Calculated properties

When Hf3S5Se (space group #8) is calculated with PET-MAD-S 1.6+D3(BJ) (machine-learned potential), the volume is 22.9 Å³ per atom.
We ran DFT-PBEsol on the francium rhodium fluoride FrRhF6 (space group #148) and found that its volume is 18.5 Å³ per atom.